{"formula": "Pt2TiS2Se4", "sg": "Cm", "case": "2D sheet, 2-layer-thick film", "xc": "GLLB-SC", "calculated direct gap E_g,dir [eV]": 0.878}
{"formula": "SnSSe", "sg": "Cm", "case": "sheet, 2 layers", "xc": "LDA", "remark": "doubtful", "ionisation energy [eV]": 6.32}
{"formula": "Ag2Sr", "sg": "Imma", "case": "(110) surface, d_slab = 6.0 Å", "xc": "PBEsol", "mean nearest-neighbour distance [Å]": 2.887, "separation of the film's two opposite outermost atomic planes [Å]": 5.244, "shortest interatomic distance [Å]": 2.740}
{"formula": "nickel orthotitanate (Ni2TiO4)", "sg": "Fd-3m", "case": "Al-for-Ti substitution, with 25% aluminum", "xc": "PBEsol", "net spin magnetic moment per cell [μ_B]": 15, "maximum atom-resolved spin moment [μ_B]": 1.432}
{"formula": "InSbSe3", "sg": "R3m", "case": "2D sheet, 2-layer-thick film", "xc": "r2SCAN+D4", "remark": "doubtful", "ionisation energy [eV]": 4.96}
{"formula": "Ti2PbBaO6", "sg": "I4mm", "xc": "PBE", "formation energy [eV per atom]": -2.72}
{"formula": "Al2NiCo", "sg": "P21", "case": "(001) surface, d_slab = 4.6 Å", "xc": "vdW-DF2", "density of states within about 0.2 eV of the Fermi energy [states/eV per atom]": 0.783}
{"formula": "Li2SbNbO6", "sg": "Amm2", "case": "(010) surface, d_slab = 6.6 Å", "xc": "PW91", "ionisation energy [eV]": 7.74}
{"formula": "CoRu", "sg": "P2/m", "case": "(001) surface, d_slab = 12.7 Å", "xc": "PBE", "surface energy γ [J/m²]": 2.29}
{"formula": "ZnNiNb3", "sg": "I4mm", "case": "(110) surface, d_slab = 4.7 Å", "xc": "PBE", "surface energy γ [J/m²]": 1.80}
{"formula": "ordered Sn0.5Si0.5O2", "sg": "P-421m", "case": "neutral Sn antisite on the Si site, 24-atom host supercell", "xc": "LDA", "calculated widest DOS gap near the Fermi level E_F [eV]": 2.013, "calculated gap between the highest occupied and lowest unoccupied levels [eV]": 2.013}
{"formula": "SnCdCu2", "sg": "P-6m2", "case": "(11-20) surface, d_slab = 6.3 Å", "xc": "PBE", "mean nearest-neighbour distance [Å]": 2.577, "separation of the film's two opposite outermost atomic planes [Å]": 4.168, "shortest interatomic distance [Å]": 2.473}
{"formula": "4H-silicon carbide", "case": "Bi-for-Si substitution (site 2 of 2), site fraction 1/16", "xc": "r2SCAN", "a [Å]": 3.122, "unit-cell edge length c [Å]": 10.23, "mean distance between the dopant and its 4 nearest neighbours [Å]": 2.167, "atomic volume change ΔΩ/Ω_0 [%]": 4.522}
{"formula": "ZnGeFe4O8", "sg": "F-43m", "xc": "RPBE", "calculated energy gap [eV]": 0.00}
{"formula": "IrPtSi2", "sg": "Pmc21", "case": "(010) surface, 6.0 Å film", "xc": "PBEsol", "surface energy γ [J/m²]": 2.22}
{"formula": "SnSi3", "sg": "C2/m", "case": "(100) surface, 6.6 Å film, hydrogen-capped", "xc": "rev-vdW-DF2", "calculated energy gap [eV]": 1.20}
{"formula": "Mo3SSe4Te", "sg": "Cm", "xc": "LDA", "remark": "doubtful: it includes the strain energy of another functional's geometry", "formation energy [eV per atom]": -0.70}
{"formula": "Sc2Ge2S5", "sg": "P-3m1", "case": "2D sheet, 2-layer-thick film", "xc": "optB88-vdW", "electron affinity [eV]": 5.11}
{"formula": "BAs", "sg": "P-6m2", "case": "sheet, 2 layers", "xc": "LDA", "cleavage energy [J/m²]": 0.16}
{"formula": "MnCoGe2", "sg": "P6/mmm", "xc": "MACE-MPA-0 (machine-learned potential)", "formation energy [eV per atom]": -0.20}
{"formula": "tantalum arsenide (TaAs)", "sg": "I41md", "case": "(110) surface, d_slab = 4.9 Å", "xc": "HSE06", "remark": "doubtful", "work function Φ [eV]": 4.56}
{"formula": "AgNi", "sg": "R-3m", "case": "Pt-for-Ag substitution, site fraction 1/16", "xc": "PBE", "maximum atom-resolved spin moment [μ_B]": 0.422}
{"formula": "TiCu4S4", "sg": "I-42m", "case": "(001) surface, d_slab = 21.4 Å", "xc": "PBE", "ionisation energy [eV]": 5.57}
{"formula": "ZnPbPF", "sg": "P4/nmm", "case": "(100) surface, d_slab = 4.0 Å", "xc": "PBEsol", "ionisation energy [eV]": 4.50}